Calculated properties

ωB97M(2)//PBE0-D3(BJ) gives the gas-phase reaction Ru(EtCp)Et(CO)2 + H2 → Ru(EtCp)H(CO)2 + C2H6 (remark: not checked against measurements) an enthalpy change of the reaction at 298 K of -76.5 kJ mol⁻¹.

transition-state theory on ωB97M-V//r2SCAN+rVV10 predicts that the reaction NH2* + aniline → NHPh* + NH3 on NH2/NH3-terminated AlN(0001), with NH2 on 3/4 and NH3 on 1/4 of the topmost Al atoms (in-plane cell area 1.00 nm², pressure of the gas 10 Pa) (remark: r2SCAN+rVV10 missed its lab check on sticking probabilities; a higher saddle may lie on the way; the polar slab has an unscreened field; the saddle may be that of another motion) has an activation energy for reaction out of the adsorbed state from the Arrhenius equation at 250 °C of 1.87 eV, a log10[k(250 °C)/s⁻¹] for the adsorbed precursor state reacting of -6.0, a decadic logarithm of the reverse reaction rate constant, k in s⁻¹, at 250 °C of 3.6 and a base-10 logarithm of the reactive sticking coefficient, 250 °C of -16.7.